Calculated properties

Formula & Space group & Functional & Refractive index at long wavelengths & Electronic permittivity & Refractive index at 589 nm & Birefringence at long wavelengths & Birefringence at 589 nm & Abbe number \\
\hline
sodium hexachlorotitanate(IV) & R$\bar{3}$ & r²SCAN+rVV10 shifted to the HSE06 gap & 1.89 & 3.58 & 1.98 & 0.003 & 0.015 & 12 \\